{"formula": "am-InGaZnO4", "case": "O atom (of a hydroxyl; neighbours Ga at 1.86 Å (which has 5 O), In at 2.17 Å (6 O); H at 1.035 Å; 1.03 Å from the defect) at interstitial H (charge +1; as a hydroxyl; nearest metals Ga at 2.3 Å, Zn at 2.6 Å, In at 2.8 Å, In at 2.9 Å and In at 3.0 Å), broadened by 1 eV, energy scale aligned to the experimental peak of ZnO", "xc": "r2SCAN with half a core hole", "remark": "not checked against measurements; a learned potential made the glass; includes a lasting rearrangement of the glass", "O K-edge σ_abs at peak 1 of 2 [Mb]": 0.85, "σ_abs at O K-edge peak 2 of 2 [Mb]": 1.89}